wurtzite InSb; r2SCAN; softest optical mode frequency at q = 0 (negative if unstable) 32.31 cm-1